First-principles data

- HfNi<sub>9</sub>Sn<sub>2</sub> in P4/mmm, tetragonal: r2SCAN meta-GGA interband ε2 (3 eV) 12, interband ε2 (5 eV) 8.6
- SrMgAu<sub>4</sub>Sn<sub>2</sub> in R-3m, rhombohedral: r2SCAN meta-GGA permittivity at 633 nm (ε1) -8.0, permittivity at 633 nm (ε2) 17
- AcBi<sub>2</sub>O<sub>4</sub>At in P4/mmm, tetragonal: r2SCAN shifted to the HSE06 gap + SOC computed onset above band gap 0.04 eV, onset of direct absorption at 10 per μm 1.61 eV, direct absorption at 589 nm 8.7 per μm, efficiency of an ideal solar cell 0.5 μm thick by direct absorption 14.8 %
- AgTe<sub>3</sub> in Im-3m, cubic: r2SCAN+rVV10 field gradient Vzz (Ag) 0.00 ×10²¹ V/m², field gradient Vzz (Te) -43.6 ×10²¹ V/m², field gradient's asymmetry (Te) 0.00